DFT results

We ran HSE06 on Sr₄Pb₃O₁₀ [No. 139] (lattice parameters set to Sr₄Sn₃O₁₀ values) and found that its mean distance to the nearest neighbour is 2.171 Å and its mean distance from the Pb site to its 6 nearest neighbours is 2.049 Å.

We ran r²SCAN on Zr₈Cu₂FeNi [No. 89] ([001], [110] shear strain component = +3.6%) and found that its mean distance to the nearest neighbour is 2.697 Å, its shortest distance from Zr to its first shell of neighbours is 2.701 Å and its longest distance from Zr to its first shell of neighbours is 3.486 Å.

When MgTiAg4 [Cmmm] (+1.5% uniaxial strain along [100], other dimensions held) is calculated with r²SCAN, the mean distance to the nearest neighbour is 2.818 Å, the shortest distance from Ag to its first shell of neighbours is 2.812 Å and the longest distance from Ag to its first shell of neighbours is 2.982 Å.

When WSSe [No. 187] (+1% (0001) biaxial strain, out-of-plane dimension fixed) is calculated with r2SCAN+D3(BJ), the mean distance to the nearest neighbour is 2.476 Å, the shortest distance from W to its first shell of neighbours is 2.428 Å and the longest distance from W to its first shell of neighbours is 2.524 Å.

When Ta₇Pt₆ [No. 166] (-1.5% axial strain along [112̄0] at fixed cross-section) is calculated with r²SCAN, the mean distance to the nearest neighbour is 2.662 Å, the shortest distance from Pt to its first shell of neighbours is 2.537 Å and the longest distance from Pt to its first shell of neighbours is 3.167 Å.

When Ni₃AgSn₂Sb [No. 8] (+3% (100) biaxial strain, out-of-plane dimension fixed) is calculated with r²SCAN, the mean distance to the nearest neighbour is 2.575 Å, the shortest distance from Ni to its first shell of neighbours is 2.540 Å and the longest distance from Ni to its first shell of neighbours is 2.864 Å.

We ran r2SCAN+D3(BJ) on C14H14N4O4 [P-1] (+3% biaxial strain in the (001) plane, other dimensions held) and found that its mean distance to the nearest neighbour is 1.133 Å, its shortest distance from N to its first shell of neighbours is 1.253 Å and its longest distance from N to its first shell of neighbours is 1.421 Å.

When CoNiPd4 [Amm2] (on the lattice of IrNiPd4) is calculated with r²SCAN, the mean distance to the nearest neighbour is 2.662 Å and the mean distance from the Co site to its 12 nearest neighbours is 2.728 Å.

We ran r2SCAN+D3(BJ) on Bi7SbSe12 [Pm] (on the lattice of Bi7SbS12) and found that its mean distance to the nearest neighbour is 2.764 Å and its mean distance from the Se site to its first shell of neighbours is 2.870 Å.

We ran PBEsol on BaMnAs [P4/nmm] (on the lattice of BaMnP) and found that its mean distance to the nearest neighbour is 2.632 Å and its mean distance from the As site to its 4 nearest neighbours is 2.380 Å.

When Cr₂NiAu [No. 123] (+2.4% axial strain along [110] at fixed cross-section) is calculated with PBEsol, the mean distance to the nearest neighbour is 2.558 Å, the shortest distance from Cr to its first shell of neighbours is 2.558 Å and the longest distance from Cr to its first shell of neighbours is 2.679 Å.

We ran PBEsol on Na₂InAlS₄ [No. 82] (lattice parameters set to Na₂InAlSe₄ values) and found that its mean distance to the nearest neighbour is 2.502 Å and its mean distance from the S site to its 4 nearest neighbours is 2.702 Å.

When Fe₅Co₂ [No. 12] (+3% axial strain along [010] at fixed cross-section) is calculated with PBEsol, the mean distance to the nearest neighbour is 2.443 Å, the shortest distance from Fe to its first shell of neighbours is 2.442 Å and the longest distance from Fe to its first shell of neighbours is 2.461 Å.

We ran r²SCAN on Sc2MnAgC [P4/mmm] (+0.75% shear strain between [001] and [110]) and found that its mean distance to the nearest neighbour is 2.296 Å, its shortest distance from Mn to its first shell of neighbours is 1.950 Å and its longest distance from Mn to its first shell of neighbours is 1.950 Å.

When TiRu₃ [No. 139] (lattice parameters set to TiAl₃ values) is calculated with r²SCAN, the mean distance to the nearest neighbour is 2.704 Å and the mean distance from the Ru site to its 12 nearest neighbours is 2.815 Å.

We ran r²SCAN on Sr2Ni2SnSi3 [Cm] (+1.5% uniaxial strain along [100], other dimensions held) and found that its mean distance to the nearest neighbour is 2.577 Å, its shortest distance from Sr to its first shell of neighbours is 3.159 Å and its longest distance from Sr to its first shell of neighbours is 3.674 Å.